DFT results

Crystal & Space group & Case & Functional & Lattice thermal conductivity κ_L of an individual 100 nm crystallite along the a axis [W/m-K] & Lattice contribution to the thermal conductivity along b within one grain of size 100 nm [W/m-K] & Intragranular κ_lat along the c axis (grain size 100 nm) [W/m-K] \\
\hline
CsTmCdTe3 & Cmcm, No. 63 & T = 300 K & r²SCAN+rVV10 & 1.3 & 0.38 & 0.98 \\
alpha-BeCl2 & Ibam & at 300 K & r²SCAN+rVV10 & 0.83 & 0.69 & 10 \\
Na2PtS2 & Cmc21 & at 300 K & r²SCAN & 5.3 & 0.87 & 0.77 \\
Cd3Zn2TeSe4 & Imm2, No. 44 & T = 300 K & r²SCAN+rVV10 & 2.2 & 1.3 & 1.4 \\
Ca7CuPt2O12 & C2 & at 300 K & r²SCAN & 2.6 & 1.9 & 2.7 \\
NiIrTeO6 & P-31c & at 600 K & r²SCAN+U & 3.7 & 3.7 & 2.6 \\
MnTaMoO6 & P4_2nm, No. 102 & T = 600 K & r²SCAN+U & 2.5 & 2.5 & 1.9 \\
MgInAlSe4 & I-4, No. 82 & T = 300 K & r²SCAN+rVV10 & 2.5 & 2.5 & 3.6 \\